r2SCAN+SOC gives n-type carriers in Sr3MgTa2O9 [P-3m1] a Seebeck coefficient at 900 K (doping 1e+18 per cm³) of -677 μV/K, a Seebeck coefficient at 900 K (doping 1e+19 per cm³) of -480 μV/K, a Seebeck coefficient at 900 K (doping 1e+20 per cm³) of -293 μV/K and a Seebeck coefficient at 900 K (doping 1e+21 per cm³) of -146 μV/K.
r2SCAN+SOC gives n-type carriers in C12H2AgBr2N4 [P-1] (remark: The undoped crystal's own electrons and holes change the coefficient by 10 μV/K or more up to 10¹⁸ per cm³ at 300 K, up to 10²⁰ at 600 K and up to 10²⁰ at 900 K, and the second set's often at heavier doping and lower temperature too. Those values, of which some even have their sign reversed, hang on the gap, and on giving electrons and holes the same relaxation time. r2SCAN usually makes a gap too narrow. HSE06 gives these bands a gap of 0.55 eV) a Seebeck coefficient at 900 K (doping 1e+18 per cm³) of 62 μV/K, a Seebeck coefficient at 900 K (doping 1e+19 per cm³) of 54 μV/K, a Seebeck coefficient at 900 K (doping 1e+20 per cm³) of -30 μV/K and a Seebeck coefficient at 900 K (doping 1e+21 per cm³) of -62 μV/K.